| compound | space group | theory | mass density [g/cm3] | average nearest-neighbour interatomic distance [Å] | lattice parameter a [Å] | b-axis length [Å] | c-axis length [Å] | conventional-cell β [deg] |
|---|---|---|---|---|---|---|---|---|
| K4AgAuSbP | Cm | PBEsol | 4.216 | 2.921 | 7.793 | 10.11 | 6.141 | 90.52 |